First-principles data

crystal	case	method	sum of La atomic spin populations [electrons]	sum of Mn atomic spin populations [electrons]	sum of O atomic spin populations [electrons]
hexagonal lanthana	Mn(La) center, spin-5/2 defect with charge -1 in a roughly C_3v configuration	PBEsol on HSE06 geometries	0.07	4.48	0.45